First-principles data

r²SCAN+rVV10//rev-vdW-DF2 run on atomic B on the mixed Ni/Si-terminated NiSi(111) surface (remark: the same calculation in rev-vdW-DF2 missed its lab check) finished: formation energy (reference species: BH3(g), H2(g)) = -1.03 eV